{"compound": "ordered In₀.₇₅Al₀.₂₅P₀.₅Sb₀.₅", "space_group": "Amm2, orthorhombic", "method": "DFT-r2SCAN", "lowest zone-center optical phonon frequency (negative if imaginary) [cm-1]": 40.93}
{"compound": "ordered Ga₀.₅Al₀.₅P₀.₅Sb₀.₅", "space_group": "Pmm2, orthorhombic", "method": "PET-OMat-S+D3(BJ) (machine-learned potential)", "lowest zone-center optical phonon frequency (negative if imaginary) [cm-1]": 71.47}
{"compound": "ordered Cu₂Cd₀.₅Mg₀.₅SnS₄", "space_group": "P4̄2m, tetragonal", "method": "PET-OMat-S (machine-learned potential)", "lowest zone-center optical phonon frequency (negative if imaginary) [cm-1]": 50.33}
{"compound": "BaCd₂P₂", "space_group": "P3̄m1, trigonal", "system": "biaxially strained by +0.5% in the (112̄0) plane", "method": "DFT-PBE", "lowest zone-center optical phonon frequency (negative if imaginary) [cm-1]": 66.29}
{"compound": "Ga2AlN3", "space_group": "Imm2", "system": "+2% uniaxial strain along [010], other dimensions held", "method": "DFT-r2SCAN", "lowest zone-center optical phonon frequency (negative if imaginary) [cm-1]": 181.3, "mean clamped-ion dielectric constant": 5.077, "mean long-wavelength refractive index": 2.253}
{"compound": "NiAl₅", "space_group": "C2/m, monoclinic", "method": "DFT-PBEsol", "lowest zone-center optical phonon frequency (negative if imaginary) [cm-1]": 112.5}
{"compound": "stishovite (SiO₂)", "system": "external pressure of 6 GPa", "method": "DFT-PBE", "lowest zone-center optical phonon frequency (negative if imaginary) [cm-1]": 215.8, "mean clamped-ion dielectric constant": 3.439, "experiment": "SiO2 (amorphous) at ambient pressure: electronic permittivity = 2.25"}
{"compound": "WMoSe2Te2", "space_group": "P-6m2", "system": "-1.2% biaxial strain in the (0001) plane", "method": "rev-vdW-DF2", "lowest zone-center optical phonon frequency (negative if imaginary) [cm-1]": 25.81}
{"compound": "Mo₃InTe₃", "space_group": "P6₃/m, hexagonal", "method": "DFT (LDA)", "lowest zone-center optical phonon frequency (negative if imaginary) [cm-1]": 40.12}
{"compound": "In2NP", "space_group": "P3m1", "method": "MACE-MPA-0 (machine-learned potential)", "lowest zone-center optical phonon frequency (negative if imaginary) [cm-1]": 62.48}
{"compound": "tetragonal ZrO₂", "method": "DFT-PBE", "lowest zone-center optical phonon frequency (negative if imaginary) [cm-1]": 73.16}
{"compound": "2H-WSe₂", "system": "biaxially strained by -0.8% in the (0001) plane", "method": "PBE+D3(BJ)", "lowest zone-center optical phonon frequency (negative if imaginary) [cm-1]": 27.44, "mean clamped-ion dielectric constant": 13.07, "mean long-wavelength refractive index": 3.615, "experiment": "unstrained WSe2 (P63/mmc): refractive index = 4.5"}
{"compound": "ordered Zr₀.₅Ti₀.₅Si", "space_group": "Pmmm, orthorhombic", "method": "MACE-MPA-0 (machine-learned potential)", "lowest zone-center optical phonon frequency (negative if imaginary) [cm-1]": -140.0}
{"compound": "BaSrZrPbO₆", "space_group": "F4̄3m, cubic", "method": "DFT-PBEsol", "lowest zone-center optical phonon frequency (negative if imaginary) [cm-1]": -158.1}
{"compound": "ordered CsCl₀.₈I₀.₂", "space_group": "P4/mmm, tetragonal", "method": "PET-OMAD-S (machine-learned potential)", "lowest zone-center optical phonon frequency (negative if imaginary) [cm-1]": -37.42}
{"compound": "Ge₁₁Sn", "space_group": "P3m1, trigonal", "method": "GFN1-xTB (tight binding)", "lowest zone-center optical phonon frequency (negative if imaginary) [cm-1]": 28.34}
{"compound": "L12 AlPt₃", "system": "constrained to the FePt₃ lattice", "method": "DFT-PBEsol", "lowest zone-center optical phonon frequency (negative if imaginary) [cm-1]": 107.6}
{"compound": "CoTi₂O₄", "space_group": "Fd3̄m, cubic", "method": "MACE-MPA-0 (machine-learned potential)", "lowest zone-center optical phonon frequency (negative if imaginary) [cm-1]": 125.0}
{"compound": "TaRhCo2", "space_group": "P4/mmm", "system": "+0.75% biaxial strain in the (100) plane", "method": "PET-OMat-S (machine-learned potential)", "lowest zone-center optical phonon frequency (negative if imaginary) [cm-1]": 130.1}
{"compound": "CuZn2InSe4", "space_group": "I-42m", "system": "at 1.5 GPa", "method": "PET-MAD-S 1.6+D3(BJ) (machine-learned potential)", "lowest zone-center optical phonon frequency (negative if imaginary) [cm-1]": 59.81}
{"compound": "wurtzite BP", "space_group": "P6₃mc, hexagonal", "system": "-1.5% [112̄0] uniaxial strain", "method": "DFT-PBE", "lowest zone-center optical phonon frequency (negative if imaginary) [cm-1]": 215.4}
{"compound": "BaHfZn₂", "space_group": "P4/mmm, tetragonal", "system": "+2% uniaxial deformation along [110], cell otherwise fixed", "method": "SevenNet-l3i5 (machine-learned potential)", "remark": "doubtful: it relaxed to a cell whose proportions differ from the given one's by over 8%", "lowest zone-center optical phonon frequency (negative if imaginary) [cm-1]": 57.33}
{"compound": "CoFePt₃Ni₃", "space_group": "P4̄m2, tetragonal", "method": "PET-OMat-S (machine-learned potential)", "lowest zone-center optical phonon frequency (negative if imaginary) [cm-1]": 85.92}
{"compound": "SnGeO4", "space_group": "I-4m2", "system": "+2.4% uniaxial strain along [001]", "method": "rigid-ion Morse (force field)", "lowest zone-center optical phonon frequency (negative if imaginary) [cm-1]": 196.2}
{"compound": "IrNi₃Si₈", "space_group": "R3̄m, rhombohedral", "method": "MACE-MPA-0 (machine-learned potential)", "lowest zone-center optical phonon frequency (negative if imaginary) [cm-1]": 53.72}
{"compound": "HfVSi₂", "space_group": "Cmmm, orthorhombic", "method": "PET-OMat-S (machine-learned potential)", "lowest zone-center optical phonon frequency (negative if imaginary) [cm-1]": -38.05}
{"compound": "GeHf₅N₈", "space_group": "F4̄3m, cubic", "method": "PET-OMAD-S (machine-learned potential)", "lowest zone-center optical phonon frequency (negative if imaginary) [cm-1]": 66.88}
{"compound": "TlAlSSe", "space_group": "R3m, rhombohedral", "system": "biaxially strained by +0.75% in the (0001) plane", "method": "PET-OMat-S (machine-learned potential)", "lowest zone-center optical phonon frequency (negative if imaginary) [cm-1]": 37.44}
{"compound": "LiBr", "space_group": "P6₃/mmc, hexagonal", "method": "DFT-PBE", "lowest zone-center optical phonon frequency (negative if imaginary) [cm-1]": 70.09, "mean clamped-ion dielectric constant": 3.439, "experiment": "LiBr (Fm-3m): electronic permittivity = 3.16 (square of refractive index)"}
{"compound": "L12 NbCo₃", "system": "biaxially strained by -3% in the (001) plane", "method": "PET-OMAD-S (machine-learned potential)", "lowest zone-center optical phonon frequency (negative if imaginary) [cm-1]": 183.4}
{"compound": "PdPtSi", "space_group": "P6̄2m, hexagonal", "method": "PET-OMat-S (machine-learned potential)", "lowest zone-center optical phonon frequency (negative if imaginary) [cm-1]": 42.57}
{"compound": "Fe₂Co₅Ni", "space_group": "P4/mmm, tetragonal", "method": "EAM (force field)", "lowest zone-center optical phonon frequency (negative if imaginary) [cm-1]": 79.53}